Simulation summary

r²SCAN+rVV10 gives Pb replacing Al in CaAuAl<sub>2</sub> [Cmcm] (1 out of 16) a substitution energy E<sub>sub</sub> of 0.5 eV.
PBEsol predicts that F replacing N (next to 3 Mo and 2 Zr) in ZrMoN<sub>2</sub> [P-6m2] (1 out of 16) has a substitution energy E<sub>sub</sub> of -1.8 eV.
SevenNet-0+D3(BJ) (machine-learned potential) predicts that Cl substituting for Te (site 7 of 8) in Cd3Zn5Te8 [P1] (1 in 16) has a substitution energy E<sub>sub</sub> of -0.9 eV.
r²SCAN predicts that Co substituting for Pt in Nb2PtSi2 [C2/m] (1 in 6) has a substitution energy E<sub>sub</sub> of 0.6 eV.
PBEsol gives P replacing C (site 2 of 5) in SnSi<sub>4</sub>C<sub>5</sub> [Cm] (1 out of 15) a substitution energy E<sub>sub</sub> of 1.3 eV.
r²SCAN predicts that vanadium replacing Ge in orthorhombic ZnGeN<sub>2</sub> (1 out of 8) has a substitution energy E<sub>sub</sub> of -1.2 eV.
HSE06 gives P replacing Se (6-fold site) in Y<sub>4</sub>Se<sub>3</sub>O<sub>2</sub> [C2/m] (1 out of 9) a substitution energy E<sub>sub</sub> of -0.3 eV.
r²SCAN gives Sn replacing Bi in Ga<sub>2</sub>SbBi [P-4m2] (1 out of 8) a substitution energy E<sub>sub</sub> of 0.1 eV.
r²SCAN gives Cd replacing Zn in BaZn<sub>3</sub>P<sub>3</sub> [Pm-3n] (1 out of 12) a substitution energy E<sub>sub</sub> of 0.6 eV.
PBEsol gives Ir replacing Co in C15 TiCo<sub>2</sub> [Fd-3m] (1 out of 16) a substitution energy E<sub>sub</sub> of -0.3 eV.
HSE06 gives Hf replacing Ti in gamma-TiAl (1 out of 16) a substitution energy E<sub>sub</sub> of 0.3 eV.
r²SCAN gives Pb replacing In in InAu<sub>2</sub>Bi [Pmmn] (1 out of 8) a substitution energy E<sub>sub</sub> of 0.4 eV.
HSE06 gives As replacing Si in Ti<sub>5</sub>Si<sub>2</sub>Bi [Fmmm] (1 out of 8) a substitution energy E<sub>sub</sub> of -0.6 eV.
r²SCAN+D3(BJ)-ATM predicts that Bi substituting for Si in La3CuSiS7 [P63] (1 in 4) has a substitution energy E<sub>sub</sub> of 3.5 eV.
r²SCAN gives Ru substituting for Al (site 2 of 2) in D022 VAl3 [I4/mmm] (1 in 27) a substitution energy E<sub>sub</sub> of 0.7 eV.
BEEF-vdW predicts that Zr replacing Mg in pyrite-type MgO<sub>2</sub> (1 out of 8) has a substitution energy E<sub>sub</sub> of -2.1 eV.
PBEsol gives In replacing Ag (6-fold site) in YAg<sub>5</sub> [F-43m] (1 out of 20) a substitution energy E<sub>sub</sub> of -0.3 eV.
PET-OMAD-S (machine-learned potential) predicts that As replacing Hg (site 1 of 2) in Cd<sub>4</sub>Hg<sub>2</sub>SSe<sub>5</sub> [R3] (1 out of 4) has a substitution energy E<sub>sub</sub> of 1.4 eV.
r²SCAN gives Re replacing Pt in PtTe [R-3m] (1 out of 14) (remark: doubtful: it includes the strain energy of another functional's geometry) a substitution energy E<sub>sub</sub> of 2.3 eV.
PBEsol predicts that Pb replacing Ga in La<sub>2</sub>Ag<sub>3</sub>GaAl<sub>4</sub> [P-4m2] (1 out of 4) has a substitution energy E<sub>sub</sub> of 0.6 eV.
r²SCAN+rVV10 predicts that Li substituting for Mo in A15 Mo3Al [Pm-3n] (1 in 24) has a substitution energy E<sub>sub</sub> of 2.2 eV.
optB88-vdW predicts that Lu substituting for Sc in Sc3C2 [R-3c] (1 in 18) (remark: doubtful: it includes the strain energy of another functional's geometry) has a substitution energy E<sub>sub</sub> of 0.3 eV.
HSE06 gives Sb replacing Bi in NiBi<sub>2</sub> [Pa-3] (1 out of 16) (remark: doubtful: it includes the strain energy of another functional's geometry) a substitution energy E<sub>sub</sub> of -0.3 eV.
vdW-DF3-opt2 predicts that In replacing Sn (site 1 of 4) in Sn<sub>2</sub>Si<sub>3</sub> [Cm] (1 out of 12) (remark: doubtful: it includes the strain energy of another functional's geometry) has a substitution energy E<sub>sub</sub> of 0.3 eV.
r²SCAN+rVV10 predicts that Al substituting for Mn in MnBiAsO5 [P-1] (1 in 4) (remark: doubtful: it includes the strain energy of another functional's geometry) has a substitution energy E<sub>sub</sub> of -1.0 eV.
HSE06 predicts that Ba replacing K in KNaLi<sub>2</sub>S<sub>2</sub> [P4mm] (1 out of 4) (remark: doubtful: it includes the strain energy of another functional's geometry) has a substitution energy E<sub>sub</sub> of 0.5 eV.
PET-MAD-S 1.6 (machine-learned potential) gives Bi replacing Ga in Ta<sub>2</sub>GaC MAX phase [P6<sub>3</sub>/mmc] (1 out of 8) a substitution energy E<sub>sub</sub> of 1.8 eV.
r²SCAN+D3(BJ)-ATM gives I replacing Te in tetradymite-type Bi<sub>2</sub>Te<sub>2</sub>Se [R-3m] (1 out of 14) a substitution energy E<sub>sub</sub> of 0.1 eV.
r²SCAN+rVV10 predicts that Sb substituting for Te in Cd5S3Te2 [Cm] (1 in 6) (remark: doubtful: it includes the strain energy of another functional's geometry) has a substitution energy E<sub>sub</sub> of 1.7 eV.
LAK gives Lu replacing Ti in Sn<sub>2</sub>TiO<sub>4</sub> [P4<sub>2</sub>/mbc] (1 out of 4) (remark: doubtful: it includes the strain energy of another functional's geometry) a substitution energy E<sub>sub</sub> of 0.3 eV.
HSE06 predicts that As substituting for P (next to 1 B) in InAlBP3 [P3m1] (1 in 27) (remark: doubtful: it includes the strain energy of another functional's geometry) has a substitution energy E<sub>sub</sub> of 0.5 eV.
PET-OMat-S+D3(BJ) (machine-learned potential) predicts that P replacing Ge in stannite Cu<sub>2</sub>HgGeS<sub>4</sub> (1 out of 4) has a substitution energy E<sub>sub</sub> of 1.2 eV.